Compound & Space group & Case & Functional & Remark & Result \\
\hline
monoclinic HfO2 & P21/c & Ti on Hf's site, net spin 0 μB at charge 0 and 1 μB at charge -1 & DFT (r2SCAN) & the host also self-traps holes; such values missed their lab check & luminescence band width at 0 K for capture of a hole by the defect with charge -1 0.53 eV \\
diamond cubic Si & Fd-3m & C on Si's site next to a vacancy of Si, net spin 1 μB at charge -1 and 0 μB at charge -2 & DD-r²SCAN & the spin is unsure; a lower electronic state was found; such values missed their lab check & luminescence band width at 0 K for capture of a hole by the defect with charge -2 0.08 eV \\